{"compound": "BaCuScTe3", "space_group": "Cmcm", "method": "r²SCAN+rVV10", "lowest energy change on exchanging the positions of two dissimilar atoms [eV]": 1.87}